DFT results

Formula; Space group; Method; Remark; Electron effective mass [m_e]; observed
NaCu2VTe4; P-42m; HSE06; -; 1.33; -
rhombohedral InGa6P4As3; R3m, #160; HSE06; -; 0.10; -
monoclinic La2YCu3O6 (lanthanum yttrium copper oxide); C2/m, #12; PBEsol; doubtful; 0.71; -
KTaO3; Pm-3m; mTASK; -; 0.43; electron mass = 0.8 m_e (perovskite, density-of-states, Seebeck coefficient)